the bimolecular gas-phase abstraction step GeH$_{3}$ + SiCl$_{4}$ → GeH$_{3}$Cl + SiCl$_{3}$ was studied in ωB97X-D3(BJ), where its d(Si-Cl) for the reacting bond of reactant 1 equals 2.02 Å, its Si-Cl Mayer BO (reacting bond, reactant 1) equals 1.25 and its Si Hirshfeld charge (first reactant) equals 0.34 e.
Within ωB97X-D3(BJ), the transition state of the gas-phase ligand exchange NbH2Cl3 + SiH4 → NbH3Cl2 + SiH3Cl (singlet path) is found to have a r(Si–Cl) for the bond being formed of 2.25 Å and a BO_Mayer(Si–Cl) of the forming bond of 0.71.
the insertion SiCl(CH$_{3}$)$_{3}$(g) + GeH$_{2}$(g) → CH$_{3}$Si(CH$_{3}$)$_{2}$GeH$_{2}$Cl(g) was studied in ωB97X-D3(BJ), where its d(Si-Cl) for the reacting bond of reactant 1 equals 2.08 Å, its Si-Cl Mayer BO (reacting bond, reactant 1) equals 1.09 and its Si Hirshfeld charge (first reactant) equals 0.39 e.
the reactant complex of the gas-phase ligand exchange YCl3 + SiH2I2 → YCl2I + SiH2ClI (singlet) was studied in ωB97X-D3(BJ), where its Si–Cl distance (bond formed in the reaction) equals 3.73 Å and its Si-Cl MBO (bond formed on reaction) equals 0.02.
Within ωB97X-D3(BJ), the gas-phase ligand exchange Si(CH3)3(N(CH3)2) + SiCl(CH3)3 → SiCl(CH3)2(N(CH3)2) + Si(CH3)4 is found to have a r_Si–Cl (new bond in product 1) of 2.09 Å, a Si–Cl Mayer bond order in the first product (new bond) of 1.10, a Hirshfeld charge of Si in the first product of 0.40 e, a new Si–C bond length in the second product of 1.88 Å, a Si-C Mayer BO (bond formed, product 2) of 1.12 and a q(Si) (Hirshfeld, second product) of 0.39 e.
Within ωB97X-D3(BJ), the gas-phase reaction SiHCl$_{2}$NH$_{2}$ + NH$_{3}$ → SiHCl(NH$_{2}$)$_{2}$ + HCl is found to have a d(Si-Cl) for the reacting bond of reactant 1 of 2.05 Å, a Si-Cl Mayer BO (reacting bond, reactant 1) of 1.16, a Si Hirshfeld charge (first reactant) of 0.39 e, a length of the reacting H–N bond in the second reactant of 1.01 Å and a second-reactant Mayer bond order for the H–N bond that undergoes reaction of 1.00.
Within B3LYP-D4/C-PCM, the first transition state in the aqueous cleavage of the Si-Cl bond of Si(SiH3)3-Cl (a cluster model of silicon after a halogen's etch) by HF (2 further explicit waters, etchant at 1 mol/L, associative path; at this point: Si-F forms and H transfer) is found to have a Si(central)–Cl(leaving) bond length of 2.263 Å, a magnitude of the imaginary frequency ν‡ of 213 cm^-1, a bond-forming Si–F distance of 2.255 Å and an angle θ between the incipient bond and the bond to the leaving group (LG) of 179 °.